Computed values

Task: estimate the r2SCAN meta-GGA result for BaPbZrNbO6 (space group P4mm).
Answer: calculated bandgap 0.00 eV

Q: What does rSCAN give for trigonal ordered GaAs0.5Sb0.5 (space group P3m1) (+1% biaxial strain in the (0001) plane)?
A: The calculated bandgap is 0.00 eV.
As measured, unstrained GaAs0.5Sb0.5 (alloy, F-43m) has a band gap of 0.81 eV.